Simulation summary

Ca₂LaRuO₆ (#36) by DFT (r2SCAN) -> E_form -2.55 eV atom⁻¹